DFT results

Calculations on the gas-phase proton-transfer reaction WOCl<sub>4</sub> + HBr → WOBrCl<sub>3</sub> + HCl with transition-state theory with Eckart tunneling on PW6B95-D3(BJ)//ωB97X-D3(BJ) (remark: the same calculation in ωB97M-V missed its lab check on rates) yield a log10 of the rate constant in cm³ molecule⁻¹ s⁻¹ (100 °C, high-pressure limit) of -19.1, a log10 of the rate constant in cm³ molecule⁻¹ s⁻¹ (200 °C, high-pressure limit) of -17.8, a log10 of the rate constant in cm³ molecule⁻¹ s⁻¹ (300 °C, high-pressure limit) of -17.0 and a log10 of the rate constant in cm³ molecule⁻¹ s⁻¹ (400 °C, high-pressure limit) of -16.4.